We ran TASK on r2SCAN+rVV10 geometries on 2H-MoTe2 (P63/mmc) with Ta on 12.5% of the Mo sites (1.6×10²¹ cm⁻³) (bulk layered crystal, periodic array of neutral dopants, at the undoped r2SCAN+rVV10 lattice, no spin-orbit coupling) (remark: not checked against measurements) and found that its proportion of the CBM wavefunction residing on Ta is 1.9 % and its conduction band edge spin splitting (minority minus majority) is 0.029 eV.